With RPBE//rev-vdW-DF2, we obtain for RuCl4* → RuCl3* + Cl* on Ru(0001) precovered with 4.9 C2H5/nm² (simulation cell of 1.02 nm² in the surface plane) (remark: the layer has a lower arrangement that the search missed; the barrier may be too high, as the path starts above the reactants' lowest state; the layer rearranges into a higher form than its reference, and a lower one may exist; the search may have missed a lower arrangement of the layer; any barrier to entering the layer is left out) a transition-state level on the energy profile, with the gas-phase reactant as zero of -0.28 eV.